First-principles data

ZrHfSr2O6 in P4/mmm / DFT-PBE (remark: doubtful: it includes the strain energy of another functional's geometry) / E_f: -3.32 eV per atom